DFT results

With an optimally tuned hybrid (PBE-based), we obtain for Ag2ZnSiS4 (I-42m) a short-range HFX fraction αSR (tuned) of 28.8 % and a spread Ω of the Wannier function used in the optimal tuning of 2.06 Å².
Calculations on ordered Sn0.5Ge0.5O2 (Cmmm) with an optimally tuned hybrid (PBE-based) yield a short-range HFX fraction αSR (tuned) of 25.4 % and a spread Ω of the Wannier function used in the optimal tuning of 0.82 Å².
Calculations on Zn3MoN4 (Pmn21) with an optimally tuned hybrid (PBE-based) yield a short-range HFX fraction αSR (tuned) of 15.2 % and a spread Ω of the Wannier function used in the optimal tuning of 1.77 Å².
Calculations on CaN3W (C2/m) with an optimally tuned hybrid (PBE-based) yield a short-range HFX fraction αSR (tuned) of 14.6 % and a spread Ω of the Wannier function used in the optimal tuning of 1.84 Å².